Simulation summary

When BiGaIr2Nb2 in I-42d (with the lattice vectors of Nb2Co2GaBi) is calculated with DFT-LDA, the hole conductivity effective mass (directional harmonic mean) is 0.360 m₀.
We ran HSE06+D3 on C10H10O2S2 in C2/c (-1.5% (010) biaxial strain) (remark: doubtful) and found that its hole conductivity effective mass (directional harmonic mean) is 4.110 m₀.
When C7H8N4Te in P2_1 is calculated with r2SCAN+D3(BJ) (remark: doubtful), the hole conductivity effective mass (directional harmonic mean) is 4.707 m₀.
We ran r²SCAN on Na2Zn3Cd5P2As4 in Fmm2 and found that its hole conductivity effective mass (directional harmonic mean) is 0.245 m₀.
We ran GGA-PBEsol on Ca2Cl3Cs2FH2 in Cmme (remark: doubtful) and found that its hole conductivity effective mass (directional harmonic mean) is 2.712 m₀.
When C5FeO5 in C2/c (-2% (001) biaxial strain) is calculated with r2SCAN+D3(BJ) (remark: doubtful), the hole conductivity effective mass (directional harmonic mean) is 6.021 m₀.
We ran r²SCAN on HgRb2Se4Sn in I-42m (with the lattice vectors of K2HgSnSe4) and found that its hole conductivity effective mass (directional harmonic mean) is 0.716 m₀, its modulus of rigidity (Hill average) is 15.65 GPa, its VRH-averaged elastic modulus E is 40.05 GPa, its elastic stiffness constant C11 is 50.77 GPa and its elastic stiffness constant C12 is 17.58 GPa.
When GeS2 in P4_2/nmc (under 3 GPa) is calculated with r²SCAN, the hole conductivity effective mass (directional harmonic mean) is 1.137 m₀.
When F6GaTl in R-3 is calculated with r²SCAN (remark: doubtful), the hole conductivity effective mass (directional harmonic mean) is 2.789 m₀.
When corundum-type Mg4Ta2O9 in P-3c1 (+2% biaxial strain in the (11-20) plane) is calculated with r²SCAN, the hole conductivity effective mass (directional harmonic mean) is 1.250 m₀.
When chalcopyrite AlCuSe2 in I-42d (+1.5% (100) biaxial strain) is calculated with r²SCAN, the hole conductivity effective mass (directional harmonic mean) is 0.493 m₀, the strain energy is 2.553 meV/atom and the mean in-plane stress σ_∥ (positive = tensile) is 1.289 GPa.
When BaN2Zr in P4/nmm (-1.5% [001] uniaxial strain) is calculated with GGA-PBEsol, the hole conductivity effective mass (directional harmonic mean) is 0.454 m₀, the strain energy is 1.376 meV/atom and the σ (uniaxial, tension positive) is -1.582 GPa.